HSE06@PBE gives In4GaAlP6 (#8) (+1.12% shear deformation between [001] and [010]) a theoretical smallest direct gap of 1.768 eV.

HSE06@PBE predicts that a sheet of GeSb2Te4 (-0.75% biaxial strain in its plane) (remark: doubtful) has an electron affinity of 3.76 eV.

DFT (LDA) predicts that WNb2 (#164) has a volume of 16.4 Å³ per atom.

PBE+U predicts that KFeW2O8 (#164) has a formation energy of -2.08 eV per atom.